Calculated properties

The H-Ge pair (Hᵢ–Ge(Ga)) in beta-Ga₂O₃ (charge 0, at a 4-fold site of Ga, C1 symmetry, atom: the defect's H, with 1 Ge and 1 Ga as neighbours) was studied in DFT-r2SCAN, where its Einstein frequency along the stiffest axis (all other atoms fixed) equals 1989 cm^-1, its Einstein wavenumber along the intermediate principal axis (all other atoms fixed) equals 1354 cm^-1 and its Einstein-oscillator wavenumber ν̃_E for one atom vibrating along its axis of smallest force constant in an otherwise rigid lattice equals 1086 cm^-1.

A substitutional P impurity at the Si site (P(Si)) in 3C-SiC (F4̄3m) (3C polytype, charge +1, Td symmetry, atom: the defect's P, with 4 C as neighbours) was studied in PBEsol at r2SCAN's lattice, where its Einstein frequency along the stiffest axis (all other atoms fixed) equals 510 cm^-1.

Within DFT-r2SCAN, the F-N pair (Fᵢ–N(O)) in quartz (SiO₂) (P3₂21) (charge 0, C1 symmetry, atom: the defect's F, with 1 N, 7 O and 4 Si as neighbours) is found to have an Einstein frequency along the stiffest axis (all other atoms fixed) of 682 cm^-1, an Einstein wavenumber along the intermediate principal axis (all other atoms fixed) of 243 cm^-1 and an Einstein-oscillator wavenumber ν̃_E for one atom vibrating along its axis of smallest force constant in an otherwise rigid lattice of 165 cm^-1.

Within DFT-r2SCAN, the H-B pair (Hᵢ–B(Si)) in Si₂N₂O (Cmc2₁) (charge 0, C1 symmetry, atom: the defect's B, with 3 N as neighbours) is found to have an Einstein frequency along the stiffest axis (all other atoms fixed) of 967 cm^-1, an Einstein wavenumber along the intermediate principal axis (all other atoms fixed) of 960 cm^-1 and an Einstein-oscillator wavenumber ν̃_E for one atom vibrating along its axis of smallest force constant in an otherwise rigid lattice of 546 cm^-1.

The H-Hf pair (Hᵢ–Hf(Zr)) in monoclinic ZrO₂ (charge +1, C1 symmetry, atom: the defect's H, with 1 O and 1 Hf as neighbours) was studied in DFT-r2SCAN, where its Einstein frequency along the stiffest axis (all other atoms fixed) equals 3412 cm^-1, its Einstein wavenumber along the intermediate principal axis (all other atoms fixed) equals 903 cm^-1 and its Einstein-oscillator wavenumber ν̃_E for one atom vibrating along its axis of smallest force constant in an otherwise rigid lattice equals 728 cm^-1.

The F-C pair (Fᵢ–C(Si)) in diamond cubic Si (Fd3̄m) (charge +1, C1 but nearly Cs symmetry, atom: the defect's C, with 4 Si as neighbours) was studied in DFT-r2SCAN, where its Einstein frequency along the stiffest axis (all other atoms fixed) equals 621 cm^-1, its Einstein wavenumber along the intermediate principal axis (all other atoms fixed) equals 565 cm^-1 and its Einstein-oscillator wavenumber ν̃_E for one atom vibrating along its axis of smallest force constant in an otherwise rigid lattice equals 525 cm^-1.

The N-Al pair (N(O)–Al(Zn)) in zincite (ZnO) (charge 0, Cs symmetry, atom: the defect's N, with 1 Al and 3 Zn as neighbours) was studied in DFT-r2SCAN, where its Einstein frequency along the stiffest axis (all other atoms fixed) equals 711 cm^-1, its Einstein wavenumber along the intermediate principal axis (all other atoms fixed) equals 568 cm^-1 and its Einstein-oscillator wavenumber ν̃_E for one atom vibrating along its axis of smallest force constant in an otherwise rigid lattice equals 554 cm^-1.

The Si self-interstitial (Siᵢ) in β-Si₃N₄ (P6₃/m) (charge -2, Cs symmetry, atom: the defect's Si, with 2 N and 4 Si as neighbours) was studied in RPBE at r2SCAN's lattice, where its Einstein frequency along the stiffest axis (all other atoms fixed) equals 410 cm^-1.

Within DFT-r2SCAN, a substitutional C impurity at the O site (C(O)) in rutile SnO₂ (charge +2, C1 symmetry, atom: the defect's C, with 2 O and 1 Sn as neighbours) is found to have an Einstein frequency along the stiffest axis (all other atoms fixed) of 1168 cm^-1, an Einstein wavenumber along the intermediate principal axis (all other atoms fixed) of 1054 cm^-1 and an Einstein-oscillator wavenumber ν̃_E for one atom vibrating along its axis of smallest force constant in an otherwise rigid lattice of 541 cm^-1.

Interstitial H next to interstitial N in wurtzite AlN (P63mc) (charge -2, Cs symmetry, atom: the defect's N, with 1 N and 3 Al as neighbours) was studied in DFT-r2SCAN, where its Einstein frequency along the stiffest axis (all other atoms fixed) equals 849 cm^-1, its Einstein wavenumber along the intermediate principal axis (all other atoms fixed) equals 591 cm^-1 and its Einstein-oscillator wavenumber ν̃_E for one atom vibrating along its axis of smallest force constant in an otherwise rigid lattice equals 561 cm^-1.

The N-C pair (N(O)–C(Al)) in alpha-Al₂O₃ (R3̄c) (charge -2, C1 symmetry, atom: the defect's N, with 1 C and 3 Al as neighbours) was studied in DFT-r2SCAN, where its Einstein frequency along the stiffest axis (all other atoms fixed) equals 1291 cm^-1, its Einstein wavenumber along the intermediate principal axis (all other atoms fixed) equals 556 cm^-1 and its Einstein-oscillator wavenumber ν̃_E for one atom vibrating along its axis of smallest force constant in an otherwise rigid lattice equals 412 cm^-1.

The N-Zr pair (Nᵢ–Zr(Hf)) in monoclinic HfO₂ (P2₁/c) (charge +1, C1 symmetry, atom: the defect's N, with 2 O, 1 Zr and 1 Hf as neighbours) was studied in DFT-r2SCAN, where its Einstein frequency along the stiffest axis (all other atoms fixed) equals 711 cm^-1, its Einstein wavenumber along the intermediate principal axis (all other atoms fixed) equals 582 cm^-1 and its Einstein-oscillator wavenumber ν̃_E for one atom vibrating along its axis of smallest force constant in an otherwise rigid lattice equals 511 cm^-1.

Within DFT-r2SCAN, the N-H pair (Nᵢ–Hᵢ) in α-GaN (charge +1, C1 symmetry, atom: the defect's H, with 1 N as neighbours) is found to have an Einstein frequency along the stiffest axis (all other atoms fixed) of 3077 cm^-1, an Einstein wavenumber along the intermediate principal axis (all other atoms fixed) of 1452 cm^-1 and an Einstein-oscillator wavenumber ν̃_E for one atom vibrating along its axis of smallest force constant in an otherwise rigid lattice of 1101 cm^-1.

Within RPBE at r2SCAN's lattice, F on O's site in HfZrO4 (Pc) (polar orthorhombic phase, Hf and Zr in alternate (001) planes, charge +1, at a 3-fold site of O, C1 symmetry, atom: the defect's F, with 2 Hf, 1 Zr and 2 O as neighbours) is found to have an Einstein frequency along the stiffest axis (all other atoms fixed) of 438 cm^-1.

Within PBEsol at r2SCAN's lattice, a substitutional N impurity at the O site (N(O)) in ZnGaInO₄ (P2/m) (Ga and Zn ordered in rows, charge 0, Cs symmetry, atom: the defect's N, with 2 Ga and 1 Zn as neighbours) is found to have an Einstein frequency along the stiffest axis (all other atoms fixed) of 624 cm^-1.

The H-In pair (Hᵢ–In(Ge)) in alpha-Ge (at the measured lattice, charge 0, Cs symmetry, atom: the defect's H, with 1 Ge and 1 In as neighbours) was studied in DFT-r2SCAN (remark: the cell may be too small), where its Einstein frequency along the stiffest axis (all other atoms fixed) equals 2063 cm^-1, its Einstein wavenumber along the intermediate principal axis (all other atoms fixed) equals 672 cm^-1 and its Einstein-oscillator wavenumber ν̃_E for one atom vibrating along its axis of smallest force constant in an otherwise rigid lattice equals 322 cm^-1.